First-principles data

| Crystal | Case | Functional | Remark | Result |
|---|---|---|---|---|
| SiHCH3 adsorbate on Ni-terminated δ-Ni2Si(100) (lattice axes b < a < c) | - | rev-vdW-DF2 | - | nearest surface Ni distance from adsorbate Si 2.23 angstrom; shortest adsorbate-surface Si-Si bond length 2.86 angstrom; nearest surface Ni distance from adsorbate H 1.61 angstrom; d_C–H of the adsorbed species 1.10 angstrom; d_C–Si of the adsorbed species 1.89 angstrom; d_Si–H of the adsorbed species 1.69 angstrom |
| SiH(NMe2)3 adsorbed on bare NiSi(010), in the setting Pnma, whose b is the shortest axis | adsorbed without dissociation, 0.89/nm² | r2SCAN+rVV10 | the thin slab distorts; the surface is metastable, as it has a lower form; at best metastable, as a reacted form is lower in r2SCAN+rVV10 | minimum Si-Ni distance between adsorbate Si and surface Ni 2.29 angstrom; minimum N-Si distance between adsorbate N and surface Si 1.92 angstrom; minimum H-Ni distance between adsorbate H and surface Ni 1.52 angstrom; largest Si-H bond length change upon adsorption 0.251 angstrom; largest Si-N bond length change upon adsorption 0.233 angstrom; largest C-N bond length change upon adsorption 0.039 angstrom |
| Ni(111) with adsorbed SiH4 | - | rev-vdW-DF2 | some starts fell apart, so it may be short-lived | nearest surface Ni distance from adsorbate Si 2.21 angstrom; nearest surface Ni distance from adsorbate H 1.54 angstrom; maximum Si-H bond length within the adsorbate 1.81 angstrom |